IrW2Ta2 [I4/mmm] by PBEsol => elastic stiffness c33 418.9 GPa, elastic stiffness c44 97.57 GPa, Voigt-Reuss-Hill Poisson ratio ν_VRH 0.363, longitudinal wave speed cL in a polycrystal 4.599 km s⁻¹, transverse acoustic velocity vT in polycrystalline form 2.132 km s⁻¹, Debye characteristic temperature from elastic data 282.8 K